Simulation summary

ZnAl3 (P4/mmm), (110) surface, 8.0 Å film / DFT-PBEsol / surface energy 1.08 J/m²
Ta3TiC2Sn2(11-20) (P3m1), 4.8 Å thin film / hybrid DFT (HSE06) (remark: doubtful: it includes the strain energy of another functional's geometry) / surface energy 2.12 J/m²
MgCd4Se5(100) (I-4), 19.1 Å thin film / PET-OMat-S (machine-learned potential) / surface energy 0.54 J/m²
CoIn6Bi2 (P-62m), (10-10) surface, 13.8 Å film / DFT (LDA) (remark: doubtful: it includes the strain energy of another functional's geometry) / surface energy 0.47 J/m²
ScPd4Au5 (P-1), (001) surface, 12.1 Å film / r²SCAN+SOC (remark: doubtful: it includes the strain energy of another functional's geometry) / surface energy 1.37 J/m²
MoIr2(001) (I41/amd), 5.8 Å thin film / MACE-MPA-0 (machine-learned potential) / surface energy 3.17 J/m²
La3W2N6(101) (I4/mmm), 7.8 Å thin film / hybrid DFT (HSE06) (remark: doubtful: it includes the strain energy of another functional's geometry) / surface energy 1.27 J/m²
ScGaN2(010) (Cm), 8.4 Å thin film / CHGNet 0.3.0 (machine-learned potential) / surface energy 0.85 J/m²
FePdNi4(100) (C2/m), 3.8 Å thin film / EAM (force field) / surface energy 1.95 J/m²
Y3Au2Zn3(010) (Cmcm), 10.3 Å thin film / PET-OMAD-S (machine-learned potential) / surface energy 0.92 J/m²
FeB-type TiSi (Pnma), (110) surface, 9.5 Å film / PET-OMAD-S (machine-learned potential) / surface energy 2.03 J/m²
IrRhGe4(100) (I41/amd), 8.3 Å thin film / hybrid DFT (HSE06) (remark: doubtful: it includes the strain energy of another functional's geometry) / surface energy 1.15 J/m²
Nb2V3Mo2(0001) (R-3m), 18.7 Å thin film / optB88-vdW (remark: doubtful: it includes the strain energy of another functional's geometry) / surface energy 3.02 J/m²
Ti3Ru4Al(100) (I4/mmm), 4.3 Å thin film / hybrid DFT (HSE06) (remark: doubtful: it includes the strain energy of another functional's geometry) / surface energy 2.84 J/m²
RbY2TlS4(11-20) (P-6m2), 6.0 Å thin film / HISS (remark: doubtful: it includes the strain energy of another functional's geometry) / surface energy 0.72 J/m²
Ba3AuAg3(100) (C2/m), 11.2 Å thin film / rMS-RPBEl (remark: doubtful: it includes the strain energy of another functional's geometry) / surface energy 0.38 J/m²
Mg2STe(110) (I-42d), 8.6 Å thin film / MS1 / surface energy 0.46 J/m²
CaLa2Ir(11-20) (R-3m), 4.1 Å thin film / PET-OMAD-S (machine-learned potential) / surface energy 0.81 J/m²
AuCu2In4 (C2/m), (100) surface, 3.6 Å film / PET-MAD-S 1.6 (machine-learned potential) / surface energy 0.90 J/m²
Li2ZnSi (F-43m), (110) surface, 4.2 Å film / DFT (r2SCAN) (remark: doubtful: it includes the strain energy of another functional's geometry) / surface energy 0.69 J/m²
In2GaP2Sb(010) (Imm2), 6.3 Å thin film / r²SCAN+D3(BJ) / surface energy 0.88 J/m²
Au2SnBi2(010) (P21/m), 8.6 Å thin film / OFR2 (remark: doubtful: it includes the strain energy of another functional's geometry) / surface energy 0.44 J/m²
MgCu2GeSe4 (I-42m), (100) surface, 11.4 Å film / hybrid DFT (HSE06) / surface energy 0.70 J/m²
VNbO4(001) (P2/c), 7.5 Å thin film / DFT-PBEsol / surface energy 1.34 J/m²
Sr2PdCuAs2(11-20) (P-6m2), 8.4 Å thin film / r²SCAN+rVV10 / surface energy 1.17 J/m²
Pd3Au2AgSn6 (C2/m), (100) surface, 6.6 Å film / PET-OMat-S (machine-learned potential) / surface energy 0.68 J/m²
ZrTiAg(110) (I4mm), 8.7 Å thin film / DFT-PBEsol / surface energy 1.93 J/m²
YSc5S6(010) (C2/m), 16.5 Å thin film / DFT (r2SCAN) / surface energy 1.08 J/m²
Hf3Si(111) (Pm-3m), 7.3 Å thin film / GAM (remark: doubtful: it includes the strain energy of another functional's geometry) / surface energy 2.06 J/m²
Ir3Si2(11-20) (P-3m1), 7.9 Å thin film / PET-OMat-S (machine-learned potential) / surface energy 2.06 J/m²
YPt2Si(100) (Pnma), 10.9 Å thin film / BLYP (remark: doubtful: it includes the strain energy of another functional's geometry) / surface energy 1.35 J/m²
Ti3Te4(110) (C2/m), 7.1 Å thin film / hybrid DFT (HSE06) (remark: doubtful: it includes the strain energy of another functional's geometry) / surface energy 0.65 J/m²